Simulation summary

Compound  System  Theory  Remark  Result
amorphous phase of InGaZnO4 (270 K/ps quench)  Ga atom (bonded to 4 O; 3.83 Å from the defect) at an O vacancy holding two H (charge 0; as two H on metals; the missing O was bonded to 3 Zn; nearest metals Zn at 1.6 Å, Zn at 2.1 Å, Zn at 2.3 Å, Zn at 3.1 Å and In at 3.7 Å)  LAK on r2SCAN geometries  such values missed their lab check; a learned potential made the glass  gallium-71 quadrupolar coupling C_Q 11.9 MHz
amorphous Ga2O3  Ga atom (bonded to 5 O at 1.87 to 1.98 Å) (the lower in coupling of 2 such), defect-free, quenched sample 4  r2SCAN  such values missed their lab check; a learned potential made the glass; the sign means little, as η is near 1  gallium-71 quadrupolar coupling C_Q -9.7 MHz; η_Q 0.94